Computed values

[r²SCAN+rVV10] monoclinic CrPSe3S (C2/m, No. 12), at 600 K: 50% thermal conductivity accumulation frequency = 37 cm^-1, 90% thermal conductivity accumulation frequency = 119 cm^-1
[r²SCAN+U] β-MnB4O7, at 600 K: κph ∥ a = 10 W/(m K), lattice thermal conductivity along the b axis = 10 W/(m K), LTC along the c-axis = 11 W/(m K)